DFT results

1. Cl3PY2 (P4/mmm): PET-MAD-S 1.6 (machine-learned potential) shear modulus (Hill average) 32.21 GPa, Young's modulus (Hill average) 81.63 GPa, elastic constant C11 138.9 GPa, elastic constant C12 21.30 GPa, elastic constant C13 3.98 GPa, elastic constant C33 192.3 GPa
2. CaNi2 (Fd-3m), on the lattice of CaPd2: AM05 net magnetic moment 0.15 μB/atom
3. Ge3O8Si (C2/m), +2.25% uniaxial strain along [100]: PBEsol longest distance from O to its first shell of neighbours 1.941 Å, mean transverse strain -0.700 %
4. Ba2CsI2P (P-6m2): PBE0 calculated band gap 2.46 eV
5. GeMg2O6Sn (R3): SevenNet-0 (machine-learned potential) shear modulus (Hill average) 71.62 GPa, Young's modulus (Hill average) 185.2 GPa, elastic constant C11 285.5 GPa, elastic constant C12 125.2 GPa, elastic constant C13 80.74 GPa, elastic constant C33 220.2 GPa
6. ClGa2P (P3m1): rev-vdW-DF2 calculated band gap 0.00 eV
7. AlCsHf2OS5 (Amm2): RPBE calculated band gap 1.12 eV
8. GeSn (Imm2), +3.6% uniaxial strain along [010], other dimensions held: PBEsol density of states within about 0.2 eV of the Fermi level 0.113 states/eV per atom, energy relative to the unstrained cell 9.615 meV/atom, uniaxial stress, positive in tension 3.005 GPa